DFT results

Task: estimate the hybrid DFT (HSE06) result for tetragonal C₂GeSi [P4̄m2, no. 115] (remark: doubtful: it includes the strain energy of another functional's geometry).
Answer: SiC–GeC mixing energy (F4̄3m endmembers as reference) 7.875 meV atom⁻¹